First-principles data

formula; symmetry; method; result
monoclinic CaAu2Ga5; C2/m; r2SCAN; "number of electrons in occupied 5d states per Au atom 9.5; occupied Au 5d band centre relative to EF -5.60 eV; number of electrons in occupied 4s states per Ga atom 1.2; occupied Ga 4s band centre relative to EF -6.39 eV; number of electrons in occupied 4p states per Ga atom 2.2; occupied Ga 4p band centre relative to EF -4.02 eV"
tetragonal SrPtSn2Ge; I4mm; r2SCAN; "number of electrons in occupied 4s states per Ge atom 1.6; occupied Ge 4s band centre relative to EF -8.63 eV; number of electrons in occupied 4p states per Ge atom 3.0; occupied Ge 4p band centre relative to EF -3.19 eV"